Computed values

formula & space group & case & theory & remark & result \\
\hline
HfZrO4 & Pc & Sc on Hf's site next to a vacancy of O, on the O site with 2 Hf + 2 Zr neighbours at a mean 2.19 Å, net spin 0 μB at charge -1 and 1 μB at charge -2 & DD-r2SCAN & the pair isn't bound at some charges; the host also self-traps holes; such values missed their lab check & vertical transition energy for radiative hole capture, initial charge state -2 4.86 eV \\
amorphous Ga-Zn oxide (Ga:Zn = 1:1) & - & O atom (bonded to 3 Ga; 3.00 Å from the defect) at an O vacancy holding one H (charge -1; as H on metal; the missing O was bonded to 2 Ga and 1 Zn; nearest metals Ga at 1.8 Å, Ga at 1.8 Å, Zn at 2.4 Å, Zn at 3.0 Å and Zn at 3.3 Å) & HSE06 on r2SCAN geometries & such values missed their lab check; a learned potential made the glass; metals trap two of the electrons & NQCC C_Q for ¹⁷O 5.67 MHz \\
zinc-blende aluminum arsenide & - & O substituting for As, charge +1, C3v symmetry, local vibrational mode: the 2nd highest of 5 & RPBE at r2SCAN's lattice & the structure may be metastable in r2SCAN; may lie within the host's longitudinal optical band & harmonic vibrational frequency (64-site supercell, single k-point) 405 cm-1 \\
diamond-cubic Ge & Fd-3m & interstitial H, at the measured lattice, charge 0, spin 1/2, about D3d symmetry, nucleus: Ge with 4 Ge at 2.43 to 2.45 Å, 3.71 Å from the atom with the most spin, mean of 6 alike & r2SCAN on HSE06 geometries & this charge is never the stable one; probably depends on the cell's size; the isotropic part lacks core polarization & isotropic component of the germanium-73 hyperfine tensor -12.5 MHz; uniaxial part (A∥ − A_iso)/2 of the Ge-73 hyperfine tensor 0.26 MHz \\
clean (001)-oriented monoclinic HfO₂ surface & - & C atom (bonded to 3 H and N; C-N 1.50 Å; one of 2 alike) of intact adsorbed SiMe2(NMe2)2, coverage 0.95 per nm² & PBEsol ΔSCF on r2SCAN+rVV10 geometries & its lab check passed, but had no case like this; the surface is metastable, as it has a lower form; a bond of the surface opens & C 1s BE (vs. E_vac of the adsorbate-free surface, one-point calibration to experiment) 291.19 eV \\
SiO₂(101) surface (α-cristobalite) bearing 4.9 OH/nm² as single silanols & - & reaction O-Mn(C5H5)* + H2O + H2O → O-Mn(OH)* + CpH + H2O (co-reactant's ligand exchange; following O-H* + MnCp2 → O-Mn(C5H5)* + CpH; the grafted Mn is bonded to one O and one OH of the surface), 1.63 nm² cell & r2SCAN+rVV10 & the reference surface isn't in its lowest form; the reference surface relaxed to a lower form & d(H–O) at the TS (bond formed) 1.11 angstrom; d(H–C) at the TS (bond formed) 1.39 angstrom; d(Mn–O) at the TS (bond formed) 2.04 angstrom; transition-state interatomic distance of the O–H bond broken in the reaction, smaller of two values 1.25 angstrom; R(O-H) in the transition-state geometry, longer of the two bonds broken 1.33 angstrom; TS bond length r(Mn–C), shortest of 5 bonds broken in the reaction 2.31 angstrom \\
germanium vacancy (V_Ge) near the interface of SiO₂ with (001)-oriented Si₀.₅Ge₀.₅ biaxially strained to match silicon & - & 9.1 Å into the Si0.5Ge0.5 from interface 2, at a site bonded to 2 Ge + 2 Si & HSE06 hybrid DFT & one site in one model; this method missed its lab check & isotropic HFCC (29Si) of the atom with the largest spin population, charge state +1 -343.4 MHz \\
interface between SiO₂ and Si(110) & - & Si dangling bond (backed by three Si, a centre of the Pb family) with P in place of the Si near the interface, 0.8 Å into the Si from interface 2 & r2SCAN meta-GGA & one site in one model; not checked against measurements & passivation reaction energy (negative if exothermic) exchanging atoms with black P and Si (Fermi level at mid-gap of Si) -1.42 eV \\
gas-phase dissociative electron attachment e⁻ + Y(NEtMe)2(OH) → Y(NEtMe)2⁻ + OH & - & - & PBE0-D3(BJ)//ωB97X-D3(BJ) & not checked against measurements & thermodynamic threshold (T = 0 K) 4.60 eV \\
the aqueous cleavage of the Ti-N bond of TiF3-NH2 (a cluster model of the oxidised surface of a nitride of Ti) by H2O2 (keeping its O-O bond) & - & 3 further explicit waters, etchant at 1 mol/L, a path on which the metal first binds the new group & PBE0-D3(BJ)/SMD//B3LYP-D4 & this method missed its lab check; the change with temperature is unreliable; the metal has fewer neighbors than in many solids, so may react far more easily than its film; the metal may hold too few waters; ωB97M-V's barriers on metals are below measured ones & lg(k/s⁻¹) per bond from Eyring theory at 80 °C and c(etchant) = 1 mol/L 6.8 \\
anatase TiO2 (I41/amd) with Ce on 1.56% of the Ti sites (4.6×10²⁰ cm⁻³) & - & periodic array of neutral dopants, at the undoped r2SCAN lattice, no spin-orbit coupling & TASK on r2SCAN geometries & not checked against measurements & doped-to-undoped conduction band velocity ratio at the filling level for one electron per dopant, corrected for supercell band folding 0.90; unfolded conduction-band spectral weight at the Fermi level expected for one electron per dopant 85 %; proportion of conduction-band wavefunction weight on Ce sites at EF assuming one electron per dopant 9.1 %; contribution of the replaced host atom to the conduction band before doping, at the Fermi level for one electron per dopant 1.5 % \\
bare Cu2O(111) & - & etch step CF4(g) → CF3 (near the surface, with no covalent bond to it) + F (on 1 Cu), with the surface's Cu-Cu and Cu-Cu formed (CF4 breaking its C-F bond), 1.24 nm² cell & r2SCAN+rVV10 & the surface is metastable, as it has a lower form; charges from the smooth valence density & net atomic charge of the reacting Cu in the TS from Bader analysis 0.63 e; net atomic charge of the reacting O in the TS from Bader analysis -1.02 e; net atomic charge of the reacting C in the TS from Bader analysis 2.11 e; net atomic charge of the reacting F in the TS from Bader analysis -0.67 e \\
corundum (aluminum oxide) & - & complex formed by C substituting for Al and an Al vacancy, charge +3, spin 5/2, about C1 symmetry, nucleus: C with 3 O at 1.28 to 1.29 Å, part of the defect, 6.87 Å from the atom with the most spin & r2SCAN on HSE06 geometries & - & spin density integrated over the atom's Voronoi cell -0.001 electrons \\
F-43m phase of AlAs with Zn-for-Al substitution at 6.25% of the Al positions (doping level 1.4×10²¹ cm⁻³) & - & periodic array of neutral dopants, at the undoped r2SCAN lattice, no spin-orbit coupling & HSE06 on r2SCAN geometries & not checked against measurements & EV − EF 0.214 eV; energy difference between the conduction band edge and the Fermi level (Ec − EF) 2.232 eV \\
reaction SiH3CH3* → CH3* + SiH3* on Si-terminated NbSi2(10-12) precovered with 7.8 CH3 per nm² & - & 1.53 nm² cell & harmonic transition-state theory on rev-vdW-DF2 & this method missed its lab check on clean surfaces' barriers; the surface itself rearranges; the layer rearranges into a higher form than its reference, and a lower one may exist; the barrier may be far too high, as the path may not begin at the reactant's lowest pose; may include a further rebuilding of the surface; only an estimate, as no saddle converged & log₁₀(k_−1/s⁻¹), reverse step, per site with θ = 1 for each reacting adsorbate, T = 300 °C 4.1 \\
neutral hydrolysis of the W–N bond of WO₂(OH)-NHWO₂OH (a model cluster for the oxidized tungsten nitride surface) in water & - & 3 further explicit waters, in pure water, hydrolysis & r2SCAN-D4/SMD//B3LYP-D4 & this method missed its lab check; includes the metal's uptake of water; the metal may hold too few waters; forms with a further bridge, which can be much lower, were left out & Gibbs free energy of association of the separated reactants into the reactant complex at 25 °C -59.2 kJ/mol; free energy barrier to W–N bond breaking measured from the isolated reactants at 25 °C -36.0 kJ/mol; relative Gibbs energy of the post-reaction complex (25 °C, separated reactants as zero) -116.0 kJ/mol \\
ZnSe (F-43m) with As on 6.25% of the Se sites (1.4×10²¹ cm⁻³) & - & periodic array of neutral dopants, at the undoped r2SCAN lattice, no spin-orbit coupling & r2SCAN meta-GGA & the same calculation in HSE06 missed its lab check & increase in the optical gap ΔEg,opt (undoped host, rigid bands, equal hole density) 0.428 eV; optical effective mass of the undoped host at the same hole concentration in the rigid-band approximation 0.717 m₀; unscreened plasma frequency ħω_p (rigid-band model of the undoped host, same hole density) 1.63 eV \\
loss of one F atom from adsorbed RuF₅ to the Ru(0001) surface, leaving RuF₄* and F*, at a silicon precoverage of 11.8 atoms per nm² & - & 1.02 nm² cell & rev-vdW-DF2 & this method missed its lab check on clean surfaces' barriers; the layer has a lower arrangement that the search missed; an earlier saddle may be higher; a reactant or product has no intact minimum; further bonds break past the saddle & transition-state energy referenced to the vapor-phase reactant -4.58 eV \\
gas-phase ligand exchange between In(CH₃)₃ and BBr₃ to form In(CH₃)₂Br and BBr₂CH₃ & - & - & PBE0-D3(BJ)//ωB97X-D3(BJ) & not checked against measurements & enthalpy of reaction at 298 K -132.3 kJ/mol \\
cubic yttria & Ia3̄, No. 206 & Bi substituting for Y, charge -3, spin 1/2, on the Y site with 6 O at a mean 2.28 Å, about C1 symmetry, nucleus: O with 3 Y at 2.13 to 2.25 Å, 2.85 Å from the atom with the most spin & r2SCAN on HSE06 geometries & this charge is never the stable one; in a test radical the isotropic part was over 25% off the all-electron value & a_iso(¹⁷O) -52.6 MHz; anisotropic ¹⁷O hyperfine coupling constant b (A∥ = a + 2b) -10.6 MHz \\
adsorbate-free Pt (111) facet & - & Ti atom (in C6H18N3Ti; bonded to 3 N, and to 3 Pt of the surface) of the adsorbed product of the step Ti(NMe2)4 → Ti(NMe2)3* + NMe2*, coverage 0.94 per nm² & r2SCAN on r2SCAN+rVV10 geometries & the program warned about the relaxation's electronic state; the product may have lower forms & ground-state q_Bader(Ti) 1.88 e; final-state Bader charge of Ti, including the core-hole charge 1.52 e; gain in QTAIM electron population of the adsorbate due to the core hole (exaggerates the charge transfer) 1.13 \\
amorphous multicomponent oxide with In, Ga and Zn cations in a mole ratio of 3:1:2 & - & O atom (bonded to 3 Ga; 3.58 Å from the defect) at an O vacancy with one H 4.0 Å away (charge -1; as H on metal; the missing O was bonded to 2 In and 2 Zn; the metals nearest to the vacant site are In at 1.3 Å, In at 1.7 Å, In at 2.8 Å, Zn at 3.8 Å and Ga at 3.8 Å) & r2SCAN meta-GGA & such values missed their lab check; a learned potential made the glass; metals trap two of the electrons, and in HSE06 such forms are almost never as stable as charge +1 & NQCC C_Q for ¹⁷O 5.89 MHz; quadrupole asymmetry parameter η 0.21 \\
hydrogen-occupied oxygen vacancy (one H) in a-In-Hf-Zn-O, metal atomic ratio In:Hf:Zn = 3:1:2 & - & - & HSE06 (relaxed in HSE06) & a learned potential made the glass; not checked against measurements & SD over sites of the lowest one-hop barrier from H on a metal to a hydroxyl, charge state +1 0.28 eV \\
isolated Pd atom adsorbed at the B-type ledge of Cu(111) (triangular microfacet geometry) & - & - & RPBE & the same calculation in r2SCAN+rVV10 missed its lab check on barriers & migration barrier on the upper terrace, by hopping 0.039 eV; activation energy for adatom hopping along the foot of the step 0.346 eV; step-descent barrier by hopping, from the upper step edge 0.622 eV; Ehrlich-Schwoebel (ES) barrier, hopping mechanism, as descent saddle minus terrace saddle 0.542 eV; step-edge exchange barrier for downward transport, referenced to the adatom at the upper edge 0.119 eV; Ehrlich–Schwöbel barrier via atomic exchange (saddle-point energy at the step minus that on the terrace) 0.039 eV \\
diamond cubic Si & Fd-3m & Pt on Si's site next to Sb on Si's site, net spin 1 μB at charge 0 and 0 μB at charge -1 & r2SCAN meta-GGA & the spin is unsure; such values missed their lab check & relaxation energy in charge state 0, from the equilibrium geometry of charge state -1 0.15 eV; Huang-Rhys parameter for charge state 0, from the relaxed geometry of charge state -1 11; effective vibrational energy ħΩ of the charge 0 state along the 0/-1 configuration coordinate 13 meV; relaxation energy in charge state -1, from the equilibrium geometry of charge state 0 0.14 eV; Huang-Rhys parameter for charge state -1, from the relaxed geometry of charge state 0 9.6; effective vibrational energy ħΩ of the charge -1 state along the 0/-1 configuration coordinate 14 meV \\
interstitial H near the interface of HfO2 on Ga-terminated GaAs(001) & - & 2.5 Å into the GaAs from interface 2, the lower cation-terminated (001) face of GaAs against HfO2, bonded to 1 As at charge +1, bonded to 1 Ga at charge -1 & r2SCAN meta-GGA & one site in one model; the same calculation in HSE06 missed its lab check & (+1/-1) charge transition level above the VBM of GaAs 0.49 eV \\
bare MgO(100) & - & C atom (bonded to 3 H and N; one of 4 alike) of intact adsorbed W(NtBu)2(NMe2)2, coverage 0.57 per nm² & r2SCAN ΔSCF on r2SCAN+rVV10 geometries & its lab check passed, but had no case like this & C 1s BE (vs. E_vac of the adsorbate-free surface, one-point calibration to experiment) 289.79 eV \\
titanium carbide & Fm3̄m, No. 225 & I bound to the Ti vacancy, I next to 6 C & r2SCAN meta-GGA & rough, from a coarse k-mesh & trace of the relaxation volume tensor 7.6 Å³ \\
Si–N bond hydrolysis of the Si₃N₄ cluster model Si(OH)₃–N(SiH₃)₂ in water, assisted by CH₃COOH & - & 3 further explicit waters, etchant at 1 mol/L, associative path & r2SCAN-D4/SMD//B3LYP-D4 & this method missed its lab check; ωB97M-V's Si-N barriers are far below those from measured etch rates & overall free-energy barrier ΔG‡ (25 °C, largest climb from the reactants or any earlier minimum) 72.0 kJ/mol; lg(k/s⁻¹) per bond from Eyring theory at 25 °C and c(etchant) = 1 mol/L 0.2 \\
interstitial hydrogen close to the interface of m-ZrO₂(001) with amorphous SiO₂ & - & 6.8 Å into the amorphous SiO2 from interface 2, bonded to 1 O at charge +1, bonded to 1 Si at charge -1 & HSE06 hybrid DFT & one site in one model; a metastable level; its depth differs with its charge; this method missed its lab check; includes rebonding & configuration-coordinate difference ΔQ between the +1 and 0 charge states 3.5 amu^½ Å \\
(011̄2) surface of InF₃ & - & reaction In* + 3 F* + CH3SH(g) → In vacancy + InF2(SCH3)(g) + HF(g) at a top In atom (originally bonded to 6 F), 1.17 nm² cell & HSE06-D3(BJ)//r2SCAN+rVV10 & r2SCAN+rVV10 missed its lab check on which materials etch & overall reaction energy, normalized per atom removed 4.27 eV \\
near-interfacial O vacancy in the am-Al₂O₃/SnO(001) heterostructure & - & 6.0 Å into the amorphous Al2O3 from interface 1, total charge 0, reaction: the O vacancy + H2 → 2 H on its cations & RPBE + transition-state theory with a kT/h prefactor & one path at one site in one model; not checked against measurements & common logarithm of the forward rate coefficient in s⁻¹, with zero-point correction, at 125 °C 5.8; common logarithm of the forward rate coefficient in s⁻¹, with zero-point correction, at 400 °C 8.9; log10 kr (s⁻¹, ZPE-corrected, T = 125 °C) -9.4; log10 kr (s⁻¹, ZPE-corrected, T = 400 °C) -0.1 \\